Mo_W+V_Se defect complex in free-standing 2H-WSe2 single layer
functional: r2SCAN+rVV10
stable defect charge q (EF = midgap): 0.00 e

single N-for-S substitution in a freestanding 2H-WS2 monolayer strained in plane to εxx = εyy = −2%
functional: rev-vdW-DF2
stable defect charge q (EF = midgap): -1 e